Calculations on Ti-site Sc in anatase (TiO2) (in the q = -1 charge state) with r2SCAN (remark: such values missed their lab check, which had only other elements) yield a Ti 2p ΔBE (initial state, defective minus perfect crystal, 4-atom average at 3.1 Å from the defect center) of -0.18 eV and a Ti 2p ΔBE (initial state, defective minus perfect crystal, 4-atom average at 3.8 Å from the defect center) of -0.16 eV.

With r2SCAN, we obtain for a vacancy of O next to a vacancy of Sr in tetragonal SrTiO3 in I4/mcm (charge 0, on the O site with 2 Ti at 1.96 Å and 4 Sr at 2.67 to 2.85 Å) (remark: such values missed their lab check, which had only other elements) a Ti 2p ΔBE (initial state, defective minus perfect crystal, 2-atom average at 2.6 Å from the defect center) of -0.34 eV, an initial-state Sr 3d core-level binding energy shift relative to the pristine crystal for an atom 3.1 Å from the defect center of -0.09 eV and an initial-state Sr 3d core-level binding energy shift relative to the pristine crystal for an atom 4.3 Å from the defect center of -0.29 eV.